First-principles data

[r²SCAN] NPtTi3 [R-3c]: plasma energy ħω_p = 2.21 eV, square root of the mean-square Fermi velocity = 2.33 ×10⁵ m/s, λ × ρ0 = 26.6 ×10⁻¹⁶ Ω m², smallest principal plasma frequency = 2.07 eV, maximum plasma frequency = 2.28 eV, product of resistivity and electron mean free path along the most favourable axis = 25.8 ×10⁻¹⁶ Ω m²
[r²SCAN] BaPrS6Sn2 [Pmc21]: nearest-neighbour bond length d(Sn–S) = 2.45 Å, nearest-neighbour bond length d(Pr–S) = 2.90 Å, nearest-neighbour bond length d(Ba–S) = 3.15 Å
[HSE06] SrAsP2 [C2/m]: calculated bandgap = 0.0 eV
[r²SCAN] Ag2Ga8Pd3 [P2/m]: volume-specific absorption cross-section σ_abs/V of a small sphere in H₂O (400–700 nm) = 14 μm²/μm³, volume-specific absorption cross-section σ_abs/V of a small sphere in H₂O (700–1350 nm) = 3.5 μm²/μm³
[r²SCAN] Cu2O2S2Sr2Zn [I4/mmm]: Cu quadrupolar coupling constant CQ (absolute value) = 3.38 MHz, highest zero-field quadrupole resonance frequency of the Cu nuclei = 1.69 MHz, principal component of the electric field gradient at the zinc site = 17.1 ×10²¹ V/m², Zn-site field-gradient asymmetry parameter = 0.00, Zn quadrupolar coupling constant CQ (absolute value) = 50.4 MHz, highest zero-field quadrupole resonance frequency of the Zn nuclei = 15.1 MHz
[r²SCAN] Pt3Rh2Sn [Fddd]: average Bader volume of Rh = 14.8 Å3, average Bader volume of Pt = 16.5 Å3, average Bader volume of Sn = 13.9 Å3
[r²SCAN] Mn3Nb2Zr [P4/mmm]: site-resolved magnetic moment (Zr) = -0.66 μB, site-resolved magnetic moment (Nb) = -1.02 μB
[r²SCAN] Al2IrMn2RhTi2 [P-4m2]: bandgap calculated with spin–orbit coupling (SOC) = 0.00 eV